First-principles data

formula	space group	case	method	remark	result	lab value
Hg2Pr	#191	+2.4% shear strain between [1-100] and [0001]	SCAN	not the ground state; doubtful: it relaxed to a cell whose proportions differ from the given one's by over 8%	density of states within about 0.2 eV of the Fermi level 1.129 states/eV per atom; mean Fermi velocity 2.627 10⁵ m/s; spin polarisation near the Fermi level 65.37 %; largest spin moment on one atom 2.223 μB; energy relative to the unstrained cell -5.222 meV/atom; shear stress 0.481 GPa	-
NiAs-type nickel(II) sulfide	-	-	r2SCAN	-	density of states within about 0.2 eV of the Fermi level 0.637 states/eV per atom	-
Au2Si2Y	#139	-	PBE	-	density of states within about 0.2 eV of the Fermi level 0.243 states/eV per atom; Drude plasma energy (mean over directions) 4.939 eV; Drude plasma energy (in the basal plane) 4.905 eV; Drude plasma energy (along c) 5.005 eV; resistivity times mean free path, ρλ (mean over directions) 16.95 10⁻¹⁶ Ω m²; resistivity times mean free path, ρλ (in the basal plane) 18.21 10⁻¹⁶ Ω m²	-
VTe2	-	sheet	revPBE	doubtful	density of states within about 0.2 eV of the Fermi level 0.746 states/eV per atom; mean in-plane Young's modulus of the sheet 16.36 N/m; largest spin moment on one atom 1.696 μB	-
In3Pt2Zn	#160	-	PBE	-	density of states within about 0.2 eV of the Fermi level 0.430 states/eV per atom	-
Cu3Ru2	#166	-1.5% biaxial strain in the (0001) plane	PBEsol	-	density of states within about 0.2 eV of the Fermi level 0.764 states/eV per atom; energy relative to the unstrained cell 8.759 meV/atom; mean in-plane stress, positive in tension -7.649 GPa	-
NaAu2	Fd-3m	at 5 GPa	LDA (VWN)	doubtful	density of states within about 0.2 eV of the Fermi level 0.219 states/eV per atom	-
Ga2H2Sr	#164	-	PBEsol	-	density of states within about 0.2 eV of the Fermi level 0.048 states/eV per atom	-
ZrTi2VSi4	Pmmm	at 5 GPa	PBE	-	density of states within about 0.2 eV of the Fermi level 0.566 states/eV per atom	-
Al3Fe	#221	-	PBE	doubtful	density of states within about 0.2 eV of the Fermi level 0.761 states/eV per atom; mean Fermi velocity 3.618 10⁵ m/s; shear modulus (Hill average) 67.28 GPa; Young's modulus (Hill average) 172.1 GPa; elastic constant C11 191.1 GPa; elastic constant C12 99.38 GPa	Al3Fe (C2/m): Young's modulus = 130 GPa
AlAs2Ga2N	#156	-1.5% biaxial strain in the (0001) plane	PBE	-	density of states within about 0.2 eV of the Fermi level 0.105 states/eV per atom; energy relative to the unstrained cell 4.499 meV/atom; mean in-plane stress, positive in tension -2.342 GPa	-
Pt2Pd2GeSi3	Pm	-1.2% uniaxial strain along [100]	SCAN	-	density of states within about 0.2 eV of the Fermi level 0.256 states/eV per atom	-